Calculated properties

Q: What does DFT (LDA) give for monoclinic PdNi3Si4 in Pm (+1% biaxial strain parallel to (001))?
A: The density of states within about 0.2 eV of the Fermi energy is 0.268 states/eV per atom, the energy difference ΔE with respect to the unstrained lattice is 2.076 meV per atom and the average in-plane stress (σxx + σyy)/2 (tensile > 0) is 2.748 GPa.